Computed values

a-In–Ga–Zn–O with cation ratio In:Ga:Zn = 2:1:3, O atom (bonded to 1 In, 1 Ga and 2 Zn; 3.62 Å from the defect) at an O vacancy holding one H (charge -1; as H on metal; the missing O was bonded to 1 In and 3 Zn; nearest metals In at 1.6 Å, Zn at 2.0 Å, Zn at 2.0 Å, Zn at 2.2 Å and Zn at 3.1 Å) / HSE06 on r²SCAN geometries (remark: such values missed their lab check; a learned potential made the glass; it may ionize in a larger cell; metals trap two of the electrons, and in HSE06 such forms are almost never as stable as charge +1) / quadrupole coupling C_Q of ¹⁷O 4.41 MHz